Relaxed structures from a DFT study of Pb on Si's site at the perfect screw dislocation in Si (Fd-3m)

They can include metastable forms and reference structures, such as a clean host or a free molecule. Learned potentials proposed many of the starting structures, and made any amorphous part.

The defect in the dipole's cell (PbSi575, charge -2), relaxed in r2SCAN:
576
Lattice="20.3435 -18.8596 1.9249 19.8426 18.8596 -1.9245 0 0 15.3992" pbc="T T T"
Si 28.891 9.822 -0.962
Si 13.284 8.966 -0.688
Si 26.657 9.082 -0.741
Si 24.427 5.958 -0.551
Si 13.278 6.611 -0.623
Si 15.504 9.774 -0.553
Si 24.414 13.012 -0.58
Si 17.761 5.88 -0.462
Si 19.979 6.688 -0.453
Si 19.973 9.044 -0.496
Si 22.194 9.851 -0.539
Si 15.506 12.131 -0.522
Si 22.19 12.209 -0.489
Si 17.724 12.936 -0.448
Si 17.787 3.526 -0.32
Si 17.705 15.291 -0.318
Si 19.915 16.109 -0.297
Si 15.731 0.367 -0.024
Si 39.065 0.389 0.004
Si 19.852 18.46 -0.047
Si 13.567 -0.451 0.053
Si 5.594 0.445 0.081
Si 28.807 0.555 0.201
Si 24.65 -3.503 0.405
Si 13.505 -2.809 0.365
Si 5.481 2.788 0.363
Si 34.525 3.477 0.383
Si 32.306 2.657 0.501
Si 11.319 -3.696 0.647
Si 26.868 -2.69 0.567
Si 7.714 3.508 0.614
Si 11.307 -6.015 0.718
Si 7.708 5.882 0.708
Si 29.153 -6.693 0.838
Si 30.019 6.679 0.84
Si 30.022 9.037 0.915
Si 9.055 -6.68 1.04
Si 9.927 9.01 0.975
Si 9.924 6.647 1.055
Si 31.362 -5.907 1.183
Si 27.755 3.692 1.213
Si 27.766 6.011 1.156
Si 12.161 9.76 1.193
Si 25.546 9.852 1.233
Si 31.356 -3.531 1.273
Si 14.408 5.847 1.347
Si 25.546 12.216 1.296
Si 6.766 -2.661 1.374
Si 12.201 2.68 1.352
Si 16.63 6.648 1.438
Si 23.32 6.714 1.4
Si 16.626 9.004 1.388
Si 23.317 9.071 1.369
Si 18.846 9.81 1.429
Si 14.382 12.912 1.39
Si 4.548 -3.485 1.496
Si 33.588 -2.806 1.523
Si 25.544 2.855 1.486
Si 14.421 3.489 1.494
Si 21.101 5.908 1.478
Si 18.841 12.165 1.471
Si 21.058 12.973 1.459
Si 10.282 -0.548 1.606
Si 18.91 2.739 1.637
Si 21.121 3.552 1.611
Si 21.032 15.326 1.599
Si 25.42 0.523 1.685
Si 33.486 -0.46 1.794
Si 23.31 -0.38 1.897
Si 2.198 0.419 1.906
Si 12.401 0.356 1.886
Si 18.985 0.389 1.906
Si 35.706 0.361 1.9
Si 16.779 -0.429 1.958
Si 6.672 -0.338 2.029
Si 19.154 -16.12 2.18
Si 21.364 -15.304 2.203
Si 21.287 -3.535 2.218
Si 16.834 -2.781 2.192
Si 21.343 -12.95 2.336
Si 19.089 -6.697 2.343
Si 14.621 -3.586 2.295
Si 23.504 -2.722 2.269
Si 35.651 2.705 2.261
Si 4.356 3.576 2.289
Si 16.88 -12.215 2.374
Si 23.562 -12.149 2.413
Si 16.874 -9.857 2.426
Si 23.563 -9.792 2.446
Si 19.096 -9.054 2.385
Si 14.633 -5.939 2.423
Si 21.308 -5.892 2.356
Si 14.657 -13.019 2.461
Si 25.793 -6.634 2.524
Si 10.154 -2.77 2.515
Si 31.176 3.523 2.544
Si 12.415 -9.083 2.621
Si 25.785 -8.989 2.584
Si 12.417 -6.735 2.63
Si 28.049 -3.53 2.604
Si 28.041 -5.892 2.701
Si 29.029 0.632 2.651
Si 8.812 2.866 2.66
Si 31.168 5.878 2.693
Si 8.706 0.56 2.934
Si 28.893 9.831 2.895
Si 7.935 -5.864 3.03
Si 28.936 2.904 3.049
Si 11.059 5.847 3.047
Si 32.51 -6.748 3.108
Si 26.662 6.714 3.145
Si 26.663 9.073 3.137
Si 7.945 -3.495 3.153
Si 30.256 -2.783 3.222
Si 11.061 3.482 3.189
Si 13.282 6.635 3.232
Si 13.278 8.998 3.167
Si 24.436 5.936 3.324
Si 15.505 9.782 3.297
Si 22.191 9.845 3.307
Si 15.5 12.138 3.327
Si 24.411 13.001 3.259
Si 34.717 -3.592 3.442
Si 24.449 3.58 3.449
Si 17.755 5.872 3.386
Si 19.974 6.681 3.393
Si 19.97 9.037 3.351
Si 22.188 12.201 3.357
Si 17.719 12.943 3.403
Si 36.929 -2.784 3.546
Si 3.398 -2.715 3.477
Si 15.56 2.7 3.475
Si 17.776 3.515 3.525
Si 17.697 15.299 3.535
Si 22.239 2.773 3.558
Si 19.909 16.111 3.557
Pb 26.827 -0.328 3.743
Si 3.242 -0.376 3.821
Si 36.876 -0.43 3.778
Si 15.604 0.358 3.832
Si 22.294 0.423 3.83
Si 39.082 0.387 3.831
Si 19.833 18.46 3.827
Si 13.379 -0.458 3.932
Si 20.103 -0.398 3.86
Si 5.406 0.44 3.9
Si 32.545 0.354 3.852
Si 22.49 -16.091 4.103
Si 18.025 -15.345 4.138
Si 17.956 -3.565 4.132
Si 20.168 -2.75 4.112
Si 30.433 -0.553 4.093
Si 13.491 -2.801 4.213
Si 5.467 2.797 4.214
Si 34.518 3.491 4.247
Si 18 -12.989 4.279
Si 24.683 -12.931 4.341
Si 20.22 -12.185 4.271
Si 20.212 -9.83 4.313
Si 15.759 -6.719 4.336
Si 22.424 -6.679 4.307
Si 17.977 -5.919 4.263
Si 24.623 -3.532 4.267
Si 13.55 -12.221 4.433
Si 15.762 -9.073 4.367
Si 22.433 -9.033 4.357
Si 24.643 -5.885 4.408
Si 32.298 2.68 4.379
Si 26.907 -12.153 4.512
Si 13.544 -9.873 4.501
Si 26.911 -9.799 4.526
Si 11.259 -3.523 4.462
Si 26.876 -2.88 4.457
Si 7.654 3.682 4.499
Si 11.266 -5.898 4.555
Si 7.668 6.001 4.574
Si 29.152 -6.696 4.704
Si 30.019 6.656 4.683
Si 29.143 -9.053 4.773
Si 9.931 9.02 4.829
Si 30.018 9.019 4.762
Si 9.05 -6.665 4.898
Si 9.921 6.663 4.901
Si 31.403 -6.024 5.022
Si 27.803 5.876 5.021
Si 31.422 -3.703 5.09
Si 27.809 3.493 5.111
Si 12.16 9.775 5.071
Si 25.532 9.873 5.08
Si 25.532 12.227 5.148
Si 6.774 -2.694 5.193
Si 12.211 2.65 5.229
Si 14.407 5.835 5.194
Si 16.627 9.002 5.236
Si 23.311 9.074 5.217
Si 4.553 -3.502 5.333
Si 14.429 3.472 5.348
Si 21.094 5.911 5.328
Si 16.629 6.643 5.288
Si 23.31 6.719 5.25
Si 18.849 9.809 5.276
Si 18.845 12.166 5.316
Si 14.387 12.912 5.25
Si 21.065 12.976 5.306
Si 33.607 -2.814 5.375
Si 25.559 2.819 5.401
Si 21.042 15.332 5.444
Si 8.689 0.534 5.454
Si 18.902 2.74 5.483
Si 21.113 3.556 5.46
Si 33.684 -0.457 5.694
Si 6.571 -0.371 5.734
Si 18.965 0.388 5.732
Si 16.776 -0.432 5.76
Si 23.411 -0.376 5.792
Si 2.196 0.417 5.804
Si 35.843 0.364 5.768
Si 12.3 0.325 5.879
Si 25.578 0.508 5.852
Si 19.16 -16.123 6.025
Si 21.372 -15.314 6.05
Si 16.826 -2.782 6.032
Si 14.616 -3.592 6.139
Si 21.287 -3.531 6.073
Si 23.505 -2.722 6.131
Si 35.673 2.704 6.104
Si 4.353 3.574 6.145
Si 21.347 -12.959 6.185
Si 16.881 -12.209 6.228
Si 19.097 -9.05 6.238
Si 19.091 -6.694 6.199
Si 21.31 -5.889 6.209
Si 14.66 -13.011 6.323
Si 23.567 -12.159 6.264
Si 16.876 -9.852 6.279
Si 23.56 -9.805 6.296
Si 14.631 -5.946 6.264
Si 12.406 -9.085 6.444
Si 25.788 -9.029 6.431
Si 12.407 -6.728 6.433
Si 25.782 -6.67 6.372
Si 8.818 2.754 6.367
Si 31.123 3.481 6.423
Si 28.028 -3.576 6.473
Si 10.162 -2.879 6.506
Si 31.133 5.851 6.55
Si 28.02 -5.924 6.584
Si 30.355 -0.577 6.634
Si 28.89 9.819 6.739
Si 10.266 -0.573 6.782
Si 7.918 -5.86 6.889
Si 30.267 -2.888 6.93
Si 11.042 5.843 6.89
Si 26.651 6.725 6.948
Si 32.507 -6.73 7.006
Si 7.914 -3.496 7.031
Si 11.028 3.476 7.009
Si 13.285 8.966 7.012
Si 26.657 9.074 6.958
Si 28.913 2.753 7.062
Si 13.278 6.611 7.076
Si 15.505 9.773 7.147
Si 24.414 13.012 7.118
Si 17.76 5.879 7.237
Si 24.426 5.956 7.174
Si 19.978 6.688 7.246
Si 19.972 9.044 7.203
Si 22.193 9.852 7.159
Si 15.507 12.131 7.178
Si 22.19 12.209 7.209
Si 34.717 -3.594 7.299
Si 3.417 -2.717 7.319
Si 15.577 2.708 7.334
Si 24.432 3.609 7.308
Si 17.725 12.936 7.251
Si 36.926 -2.782 7.407
Si 22.229 2.772 7.403
Si 17.787 3.525 7.379
Si 17.706 15.291 7.382
Si 19.916 16.109 7.402
Si 32.393 0.32 7.548
Si 3.37 -0.374 7.678
Si 20.054 -0.402 7.7
Si 36.884 -0.432 7.681
Si 15.732 0.366 7.674
Si 22.251 0.417 7.659
Si 39.069 0.39 7.707
Si 19.855 18.46 7.654
Si 13.568 -0.452 7.75
Si 26.659 -0.376 7.771
Si 5.594 0.444 7.781
Si 22.484 -16.09 7.964
Si 18.039 -15.335 7.984
Si 17.941 -3.565 7.98
Si 20.151 -2.753 7.96
Si 28.786 0.532 7.976
Si 18.011 -12.982 8.127
Si 20.228 -12.178 8.117
Si 17.964 -5.92 8.113
Si 24.641 -3.513 8.112
Si 13.505 -2.81 8.063
Si 5.481 2.787 8.063
Si 34.523 3.472 8.084
Si 24.685 -12.932 8.201
Si 20.22 -9.823 8.162
Si 15.749 -9.08 8.218
Si 22.441 -9.022 8.205
Si 15.744 -6.723 8.188
Si 22.435 -6.666 8.157
Si 32.304 2.646 8.202
Si 13.522 -12.228 8.286
Si 13.521 -9.863 8.349
Si 24.659 -5.871 8.254
Si 11.319 -3.697 8.346
Si 26.863 -2.711 8.266
Si 7.714 3.506 8.314
Si 26.902 -12.137 8.412
Si 26.908 -9.788 8.406
Si 11.306 -6.016 8.418
Si 7.708 5.88 8.409
Si 30.014 6.672 8.539
Si 29.149 -9.058 8.635
Si 29.154 -6.701 8.566
Si 30.02 9.031 8.616
Si 9.054 -6.682 8.74
Si 9.929 9.004 8.683
Si 9.926 6.642 8.759
Si 31.364 -5.908 8.886
Si 27.745 3.683 8.927
Si 27.761 6.004 8.86
Si 12.162 9.759 8.894
Si 25.545 9.854 8.931
Si 31.362 -3.531 8.975
Si 12.2 2.679 9.05
Si 14.407 5.847 9.046
Si 25.546 12.217 8.994
Si 6.766 -2.661 9.073
Si 16.629 6.648 9.137
Si 23.313 6.728 9.107
Si 16.626 9.004 9.087
Si 23.313 9.081 9.071
Si 18.846 9.81 9.128
Si 14.384 12.912 9.091
Si 4.547 -3.485 9.195
Si 33.592 -2.805 9.225
Si 25.558 2.802 9.223
Si 14.42 3.489 9.193
Si 21.098 5.911 9.18
Si 18.841 12.165 9.17
Si 21.058 12.975 9.157
Si 10.281 -0.548 9.303
Si 18.907 2.74 9.339
Si 21.118 3.554 9.315
Si 21.032 15.327 9.298
Si 33.48 -0.46 9.495
Si 23.329 -0.382 9.626
Si 2.201 0.42 9.606
Si 12.4 0.355 9.583
Si 18.971 0.39 9.617
Si 25.492 0.443 9.58
Si 35.703 0.362 9.601
Si 16.769 -0.43 9.662
Si 6.673 -0.338 9.729
Si 19.155 -16.119 9.88
Si 21.365 -15.303 9.904
Si 21.277 -3.539 9.918
Si 16.83 -2.782 9.893
Si 21.344 -12.949 10.036
Si 19.087 -6.699 10.045
Si 14.619 -3.588 9.995
Si 23.488 -2.724 9.97
Si 35.654 2.705 9.96
Si 4.356 3.577 9.989
Si 16.877 -12.218 10.074
Si 23.563 -12.147 10.113
Si 16.872 -9.86 10.126
Si 23.564 -9.79 10.147
Si 19.094 -9.055 10.086
Si 14.631 -5.942 10.124
Si 21.306 -5.893 10.057
Si 14.654 -13.024 10.162
Si 25.791 -6.633 10.224
Si 10.154 -2.77 10.214
Si 31.154 3.485 10.244
Si 12.411 -9.087 10.321
Si 25.785 -8.988 10.285
Si 12.415 -6.738 10.331
Si 28.041 -3.502 10.303
Si 28.029 -5.871 10.416
Si 8.812 2.865 10.36
Si 31.15 5.85 10.39
Si 28.806 0.558 10.5
Si 8.707 0.559 10.634
Si 28.892 9.833 10.594
Si 7.934 -5.863 10.73
Si 11.061 5.842 10.748
Si 32.512 -6.749 10.809
Si 28.906 2.867 10.764
Si 26.658 6.723 10.842
Si 26.661 9.079 10.835
Si 7.945 -3.495 10.852
Si 30.257 -2.779 10.919
Si 11.062 3.478 10.889
Si 13.283 6.634 10.932
Si 13.279 8.997 10.867
Si 24.434 5.942 11.021
Si 15.506 9.781 10.997
Si 22.186 9.855 11.007
Si 15.502 12.137 11.027
Si 24.41 13.003 10.958
Si 34.718 -3.592 11.144
Si 24.448 3.587 11.146
Si 17.752 5.873 11.085
Si 19.97 6.683 11.093
Si 19.968 9.04 11.051
Si 22.186 12.208 11.057
Si 17.72 12.943 11.103
Si 36.929 -2.784 11.246
Si 3.398 -2.715 11.176
Si 15.557 2.701 11.175
Si 17.772 3.518 11.224
Si 17.698 15.299 11.235
Si 22.239 2.771 11.259
Si 19.909 16.111 11.257
Si 26.775 -0.339 11.422
Si 3.243 -0.375 11.521
Si 36.876 -0.43 11.477
Si 15.593 0.359 11.533
Si 22.286 0.419 11.538
Si 32.51 0.359 11.54
Si 39.083 0.388 11.53
Si 19.832 18.46 11.525
Si 13.371 -0.459 11.632
Si 20.095 -0.4 11.563
Si 5.407 0.44 11.6
Si 22.491 -16.091 11.803
Si 18.028 -15.342 11.838
Si 17.951 -3.567 11.833
Si 20.162 -2.752 11.814
Si 30.394 -0.554 11.811
Si 13.49 -2.802 11.913
Si 5.467 2.797 11.914
Si 34.52 3.492 11.944
Si 18.003 -12.986 11.978
Si 24.684 -12.93 12.041
Si 20.224 -12.178 11.971
Si 20.219 -9.821 12.013
Si 15.755 -6.724 12.036
Si 22.439 -6.657 12.007
Si 17.973 -5.922 11.963
Si 24.64 -3.488 11.953
Si 13.536 -12.238 12.132
Si 15.756 -9.08 12.067
Si 22.442 -9.017 12.057
Si 24.663 -5.852 12.105
Si 26.859 -2.666 12.081
Si 32.3 2.683 12.078
Si 26.908 -12.153 12.212
Si 13.536 -9.884 12.2
Si 26.911 -9.798 12.226
Si 11.258 -3.523 12.161
Si 7.654 3.682 12.199
Si 11.265 -5.898 12.255
Si 7.668 6.001 12.273
Si 29.149 -6.688 12.403
Si 30.02 6.659 12.38
Si 29.141 -9.048 12.474
Si 9.933 9.016 12.523
Si 30.019 9.021 12.459
Si 9.049 -6.664 12.597
Si 9.923 6.66 12.598
Si 31.402 -6.023 12.72
Si 27.801 5.898 12.718
Si 31.417 -3.703 12.791
Si 27.804 3.526 12.799
Si 12.16 9.775 12.769
Si 25.531 9.878 12.779
Si 25.532 12.23 12.847
Si 6.775 -2.693 12.893
Si 12.211 2.649 12.93
Si 14.406 5.835 12.895
Si 23.304 6.731 12.941
Si 16.626 9.003 12.936
Si 23.308 9.083 12.914
Si 14.386 12.912 12.948
Si 4.554 -3.5 13.032
Si 14.429 3.473 13.048
Si 21.091 5.913 13.025
Si 16.628 6.644 12.989
Si 18.848 9.81 12.977
Si 18.845 12.167 13.017
Si 21.064 12.978 13.007
Si 33.602 -2.812 13.073
Si 25.575 2.797 13.069
Si 21.042 15.334 13.145
Si 8.69 0.534 13.155
Si 18.898 2.741 13.18
Si 21.109 3.557 13.157
Si 33.668 -0.452 13.38
Si 6.571 -0.37 13.434
Si 18.95 0.389 13.426
Si 25.697 0.451 13.35
Si 16.765 -0.433 13.457
Si 23.466 -0.369 13.463
Si 2.196 0.417 13.503
Si 35.833 0.365 13.46
Si 12.298 0.325 13.581
Si 19.162 -16.122 13.725
Si 21.373 -15.312 13.749
Si 16.825 -2.782 13.733
Si 14.615 -3.592 13.839
Si 21.292 -3.526 13.771
Si 23.509 -2.711 13.824
Si 35.673 2.705 13.802
Si 4.353 3.575 13.844
Si 21.35 -12.956 13.884
Si 16.881 -12.208 13.927
Si 19.098 -9.047 13.937
Si 19.094 -6.691 13.897
Si 21.315 -5.883 13.909
Si 14.659 -13.011 14.022
Si 23.569 -12.153 13.962
Si 16.877 -9.851 13.978
Si 23.564 -9.798 13.995
Si 14.631 -5.945 13.964
Si 12.406 -9.084 14.143
Si 25.792 -9.018 14.128
Si 12.407 -6.727 14.132
Si 25.788 -6.656 14.067
Si 28.007 -3.502 14.127
Si 8.819 2.754 14.066
Si 31.133 3.495 14.117
Si 10.163 -2.878 14.207
Si 31.138 5.862 14.247
Si 28.013 -5.872 14.257
Si 30.379 -0.582 14.313
Si 10.265 -0.572 14.485
Si 7.918 -5.858 14.588
Si 30.259 -2.884 14.629
Si 11.042 5.843 14.589
Si 26.652 6.735 14.645
Si 32.507 -6.73 14.704
Si 7.915 -3.494 14.73
Si 28.919 2.782 14.733
Si 11.028 3.476 14.71
Si 34.714 -3.594 14.997
Si 3.418 -2.717 15.019
Si 15.577 2.708 15.034
Si 24.43 3.614 14.966
Si 36.923 -2.782 15.106
Si 22.229 2.772 15.095
Si 32.4 0.328 15.249
Si 22.26 0.414 15.323
Si 3.37 -0.374 15.378
Si 20.059 -0.401 15.376
Si 26.678 -0.365 15.378
Si 36.878 -0.432 15.374
Si 22.484 -16.09 15.664
Si 18.039 -15.335 15.683
Si 17.945 -3.562 15.679
Si 20.157 -2.75 15.658
Si 18.011 -12.981 15.825
Si 20.229 -12.176 15.816
Si 17.966 -5.918 15.811
Si 24.685 -12.93 15.899
Si 20.222 -9.821 15.86
Si 15.752 -9.077 15.917
Si 22.444 -9.018 15.904
Si 15.747 -6.72 15.886
Si 22.44 -6.661 15.856
Si 13.526 -12.221 15.984
Si 13.524 -9.858 16.048
Si 24.665 -5.863 15.952
Si 26.902 -12.135 16.109
Si 26.909 -9.785 16.102
Si 29.149 -9.051 16.319
